rev-vdW-DF2 predicts that dissociation of adsorbed SiF3I into adsorbed SiF2I and an adsorbed F atom on Ni-terminated δ-Ni2Si(100) (axes b < a < c) (remark: this method missed its lab check; DFT didn't follow the whole path) has an activation barrier from the adsorbed reactant of 0.79 eV and an energy of the transition state relative to the gas-phase reactant of 0.00 eV. r2SCAN with semicore states predicts that an In atom (bonded to 5 O at 2.12 to 2.20 Å) in amorphous InZnO_x (In/Zn = 2/1) (defect-free, melt-quenched sample 1) (remark: such values missed their lab check, which had only other elements; a learned potential made the glass) has a quadrupole coupling C_Q of ¹¹⁵In of 269 MHz. ωB97X-D3(BJ) gives the gas-phase reaction Si(OCH3)3(CH2CH2CH3) + Si(O)(OSiH3)3 → Si(OCH3)3(CH2CH2CH2) + Si(OH)(OSiH3)3 (second reactant: a molecular model of a non-bridging oxygen, which is an Si-O radical; surface modeled: silica) a reaction entropy at 298 K and 1 bar of 1.7 J/(mol K) and a zero-point contribution to the reaction enthalpy of -8.7 kJ/mol. ωB97M-V//ωB97X-D3(BJ) predicts that the gas-phase dissociation Co(EtCp)H⁺ (rearranged) → CoH + EtCp⁺ (remark: not checked against measurements; a ground state's spin is unsure) has a dissociation energy at 0 K of 3.85 eV. r2SCAN+rVV10 gives a single Li atom on free-standing graphene with a single C vacancy (biaxial tension, 2%) (landing site, 71 atoms in the sheet supercell) a work function (on the atom's side) of 4.00 eV. PBE0-D3(BJ) gives the gas-phase reaction GeH2(NH3) → GeH2 + NH3 a Ge-N distance to the leaving ligand in the reactant of 2.175 Å, a total Wiberg-Mayer bond order to the leaving ligand of 0.52, a relaxed force constant of the bond that breaks of 90 N/m, a Bader charge on the leaving ligand in the reactant of 0.13 e and an electronic dissociation energy to unrelaxed fragments of 112 kJ/mol. DFT-PBEsol predicts that a complex of a substitutional Ag atom and a monovacancy (AgNb–VNb) in niobium metal (Im-3m, #229) (in the lowest-lying minimum on its diffusion path) (remark: a rival form or path lies close; this method missed its lab check) has a lowest principal value of the elastic dipole (positive if it expands the crystal) of -10.6 eV, a middle principal value of the elastic dipole (positive if it expands the crystal) of -10.6 eV and a highest principal value of the elastic dipole (positive if it expands the crystal) of -8.0 eV. DFT-HSE06 gives D022 titanium trialuminide (crystal structure from r2SCAN) a ballistic conductance per area (across the (001) plane) of 0.495 ×10¹⁵ S/m², a ballistic conductance per area (across the (100) plane) of 0.546 ×10¹⁵ S/m², a ballistic conductance per area (across the (110) plane) of 0.494 ×10¹⁵ S/m², a ballistic conductance per area (across the (101) plane) of 0.541 ×10¹⁵ S/m² and a ballistic conductance per area (across the (111) plane) of 0.502 ×10¹⁵ S/m². HSE06//r2SCAN+rVV10 predicts that Si0.5Ge0.5(100)(2×1) with one H on each dimer atom and 2.4 HF per nm² adsorbed onto it (surface area of 1.23 nm² per cell) (remark: a rebuilt layer, which a real surface needn't reach; one random arrangement of the alloy; r2SCAN+rVV10 missed its lab check on level shifts) has a highest occupied level of the slab (relative to vacuum) of -5.73 eV and a lowest unoccupied level of the slab (relative to vacuum) of -3.72 eV. DFT-HSE06 gives a complex of a substitutional Se atom and a monovacancy (SeSi–VSi) in diamond cubic silicon (Fd-3m, #227) (charge +1, spin 1/2, about Cs symmetry, nucleus: Si with 4 Si at 2.34 to 2.38 Å, 5.92 Å from the atom with the most spin, mean of 2 alike) a net spin on the atom (in its Voronoi cell) of 0.024 electrons, a net s spin on the atom (in its PAW sphere) of 0.002 electrons and a net p spin on the atom (in its PAW sphere) of 0.010 electrons. CCSD(T)//ωB97X-D3(BJ) predicts that the gas-phase dissociative electron attachment e⁻ + B(tBu)Cl2 → BCl2⁻ + tBu (remark: not checked against measurements) has a thermochemical threshold energy at 0 K of 2.75 eV. r2SCAN+rVV10 gives the reaction Si-Si + HF → Si-F + H-Si of one molecule with one Si-Si bond in amorphous SiOₓ with x = 1.5 (modelled as Si44O66) (at one 2.37 Å bond picked for a low product, with the attacked Si bonded to 3 O and 1 Si, and the leaving Si to 2 O and 2 Si at angles of 99°, 109° and 117° to the bond, at the transition state) (remark: the glass is a bond-switching model; other bonds change too) an imaginary wavenumber with the rest of the glass held still of 888 cm-1, a distance from the attacked Si to the leaving Si of 2.67 Å, a distance from the attacked Si to the molecule's F of 2.01 Å, a distance from the molecule's F to the transferred H of 1.20 Å and a distance from the leaving Si to the transferred H of 1.77 Å.